formula, space group, method, remark, ΔEf [eV atom⁻¹]
HfS (hafnium monosulfide), P6_3mc, RPA@r2SCAN, -, -1.2
Ba5Mg, P4/mmm, PET-OMat-S (machine-learned potential), -, 0.0
CuHgTe3Tl, Cm, LDA, doubtful: it includes the strain energy of another functional's geometry, -0.1
Hg4PbS4Sn3, P3m1, rev-vdW-DF2, -, -0.3
Ag2GeHgSe2Te2, Fmm2, PET-MAD-S 1.6 (machine-learned potential), -, -0.2
NiSbSn, F-43m, r2SCAN, -, 0.0
AuSnSrZn2, Imm2, PET-MAD-S 1.6 (machine-learned potential), -, -0.5
Cs5AuO2Se, P4/mmm, LAK, -, -1.2
CNbZr2, Cmcm, r2SCAN, -, -0.2
HfNb2N3, P-6m2, BEEF-vdW, -, -1.2
ordered In0.6Al0.4Sb0.2As0.8, R3m, HSE06, -, -0.4
ordered In0.25Ga0.5Al0.25Sb0.5As0.5, Amm2, PBEsol+D3(BJ), -, -0.1
Cu2GaP4Sn, I-4, BEEF-vdW, -, 0.0
GaHgS2, I4/mcm, HSE06, -, -0.4
Br5ClCs2Pu, Cm, PET-OMat-S (machine-learned potential), -, -1.9
ordered AlTe0.75Se0.25At, P1, r2SCAN+D4, doubtful: it includes the strain energy of another functional's geometry, -0.7
Hf2RuV, P4/mmm, rSCAN, not the ground state, -0.4
HgP2, Pna2_1, PBEsol, -, 0.0
Ru2CoAl3, P4/mmm, HSE06, -, -0.7
YCoAl5, P4/mmm, LDA, doubtful: it includes the strain energy of another functional's geometry, -0.5
BrOSr, C2/m, r2SCAN+D3(BJ), -, -2.3
AlNaS4Zn2, I-42m, PET-MAD-S 1.6+D3(BJ) (machine-learned potential), -, -1.2
ordered Ba2Sb0.5As0.5, Cmcm, HSE06, -, -1.0
ordered In0.25Al0.75Sb0.25As0.75, P3m1, r2SCAN, -, -0.4
Zn2RhCu, P4mm, PBEsol, -, -0.1
Hg2SbPO4I2, Pm, LDA, -, -1.1
BiCdNa, F-43m, PBEsol, -, -0.2
Al2BiP, I-42d, mBEEF, doubtful: it includes the strain energy of another functional's geometry, -0.3
BaS2 (barium disulfide), Immm, PBEsol, -, -1.5
FeNi3S4, P-43m, r2SCAN, doubtful, -0.5
Y2S2Te, Immm, PBEsol, -, -1.9
ZrAuGa, F-43m, PBEsol, -, -0.6